{"compound": "monoclinic GaAlSe3 (gallium aluminum selenide)", "space_group": "No. 12", "method": "MACE-MPA-0+D3(BJ) (machine-learned potential)", "compression modulus [GPa]": 28}
{"compound": "monoclinic intermetallic Ta2Ru3Rh3", "space_group": "No. 6", "method": "MACE-MPA-0 (machine-learned potential)", "compression modulus [GPa]": 301}
{"compound": "orthorhombic Ge3Hf2SiTa4", "space_group": "No. 38", "method": "r2SCAN meta-GGA", "compression modulus [GPa]": 188}
{"compound": "Pd7Au2", "space_group": "C2/m", "method": "PET-OMAD-S (machine-learned potential)", "compression modulus [GPa]": 176}
{"compound": "orthorhombic CsHg2GaTe4 (cesium mercury gallium telluride)", "space_group": "No. 23", "method": "DFT (PBEsol)", "compression modulus [GPa]": 14}
{"compound": "Sc4CSeS2", "space_group": "Cmmm", "method": "r2SCAN meta-GGA", "compression modulus [GPa]": 111}
{"compound": "tetragonal As4Ga2SiZn", "space_group": "No. 121", "method": "r2SCAN meta-GGA", "compression modulus [GPa]": 74}
{"compound": "Zr9Mo4O3", "space_group": "P63/mmc", "method": "HSE06 hybrid DFT", "compression modulus [GPa]": 173}
{"compound": "triclinic S7SeY4", "space_group": "No. 1", "method": "r2SCAN meta-GGA", "compression modulus [GPa]": 74}
{"compound": "Ti6C2N", "space_group": "P42/mnm", "method": "DFT (PBEsol)", "compression modulus [GPa]": 204}
{"compound": "tetragonal Ca2NiAgC (calcium nickel silver carbide)", "space_group": "No. 123", "method": "PET-OMat-S (machine-learned potential)", "compression modulus [GPa]": 67}
{"compound": "hexagonal LaMn3Ge2 (lanthanum manganese germanide)", "space_group": "No. 194", "method": "r2SCAN meta-GGA", "remark": "doubtful", "compression modulus [GPa]": 65}
{"compound": "rhombohedral W4C3 (tungsten carbide)", "space_group": "No. 166", "method": "DFT (PBEsol)", "compression modulus [GPa]": 365}
{"compound": "orthorhombic intermetallic TaMo7W", "space_group": "No. 44", "method": "EAM (force field)", "compression modulus [GPa]": 267}
{"compound": "orthorhombic AlCu2N2ScSr2", "space_group": "No. 74", "method": "DFT (PBEsol)", "compression modulus [GPa]": 71}
{"compound": "monoclinic Mo3S6Se4W2", "space_group": "No. 8", "method": "MACE-MPA-0+D3(BJ) (machine-learned potential)", "compression modulus [GPa]": 71}
{"compound": "orthorhombic OSiZr3", "space_group": "No. 63", "method": "DFT (PBEsol)", "compression modulus [GPa]": 168}
{"compound": "monoclinic Al2As7Ga6Sb", "space_group": "No. 8", "method": "PET-OMAD-S (machine-learned potential)", "compression modulus [GPa]": 62}
{"compound": "monoclinic MoSn4S10 (molybdenum tin sulfide)", "space_group": "No. 12", "method": "rVV10", "compression modulus [GPa]": 38}
{"compound": "orthorhombic intermetallic Rh3Sn", "space_group": "No. 69", "method": "HSE12", "compression modulus [GPa]": 237}
{"compound": "tetragonal intermetallic VPt3Zn2", "space_group": "No. 123", "method": "MACE-MPA-0 (machine-learned potential)", "compression modulus [GPa]": 195}
{"compound": "hexagonal intermetallic CrRu3", "space_group": "No. 194", "method": "HSE06 hybrid DFT", "compression modulus [GPa]": 343}
{"compound": "orthorhombic TaNb2Ge6 (tantalum niobium germanide)", "space_group": "No. 21", "method": "r2SCAN meta-GGA", "compression modulus [GPa]": 158}
{"compound": "orthorhombic Cd7SeTe7Zn", "space_group": "No. 25", "method": "Stillinger-Weber (force field)", "compression modulus [GPa]": 46}
{"compound": "tetragonal intermetallic Ti5MnRh4", "space_group": "No. 123", "method": "DFT (PBEsol)", "compression modulus [GPa]": 207}
{"compound": "orthorhombic Hg2SSe2Zn", "space_group": "No. 36", "method": "DFT (PBEsol)", "compression modulus [GPa]": 58}
{"compound": "monoclinic Cd3HgSeTe3", "space_group": "No. 8", "method": "DFT (PBEsol)", "compression modulus [GPa]": 43}
{"compound": "monoclinic Mo3Se4Te2", "space_group": "No. 8", "method": "rVV10", "compression modulus [GPa]": 46}
{"compound": "monoclinic intermetallic SrNi2In2", "space_group": "No. 12", "method": "MACE-MPA-0 (machine-learned potential)", "compression modulus [GPa]": 44}
{"compound": "monoclinic intermetallic MgPd2Ag6", "space_group": "No. 12", "method": "MACE-MPA-0 (machine-learned potential)", "compression modulus [GPa]": 90}
{"compound": "KAg3ZrS4", "space_group": "P-43m", "method": "r2SCAN meta-GGA", "compression modulus [GPa]": 35}
{"compound": "orthorhombic zinc selenide", "space_group": "No. 36", "method": "Stillinger-Weber (force field)", "compression modulus [GPa]": 63, "expt.": "ZnSe (zincblende, F-43m): bulk modulus = 62 GPa (ultrasonic)"}